| formula | case | method | remark | shortest distance from the molecule's O to the surface's Zr [Å] | shortest distance from the molecule's Hf to the surface's O [Å] | shortest distance from the molecule's O to the surface's H [Å] | largest relative Hf–O bond length change (elongation) in the adsorbed molecule [%] | net Bader charge of the adsorbed molecule [e] |
|---|---|---|---|---|---|---|---|---|
| hydroxylated m-ZrO2(-111) with 4.5 × 10¹⁴ bridging OH/cm² | (cyclopentadienyl)trimethoxohafnium adsorbed, 1.33 nm² cell | r2SCAN+rVV10 | includes a rearrangement of the surface | 2.21 | 2.19 | 1.53 | 9 | 0.01 |